Simulation summary

PET-OMat run on Sc6RhTe2 (space group #189), temperature: 1200 finished: maximum minus minimum axial CTE (300–1200 K, uMLIP MD) = 15.1 ppm/°C
PET-MAD run on BiTh3Te2 (space group #123), temperature: 1200 finished: maximum minus minimum axial CTE (300–1200 K, uMLIP MD) = 3.6 ppm/°C